With PBEsol, we obtain for SrPt2ZnMg in I-4m2 an electron-phonon resistivity at 300 K of 11.0 μΩ-cm.